First-principles data

MoS6Ta2, nanosheet by HSE (remark: doubtful: this k-mesh is coarse for a metal) -> work function φ 6.22 eV
SSeTa, nanosheet, uniaxial strain ε_xx = +3%, x ∥ shortest lattice vector by r2SCAN+rVV10 (remark: doubtful) -> work function φ 5.89 eV